DFT results

bilayer of H-WSTe (S-W-Te from the bottom) with its upper layer shifted 7/12 of the cell's long diagonal from AbA AcA stacking, sites lettered from the bottom, anions in capitals, AbA BaB is at 1/3 | r²SCAN+rVV10 (remark: not checked against measurements; rough, as the gap is nearly or fully closed) | energy measured from that of the AbA BaB registry 28.67 meV per unit cell | van der Waals gap (distance between facing atomic planes) 3.479 Å | potential step ΔV (upper minus lower vacuum) 2702.0 mV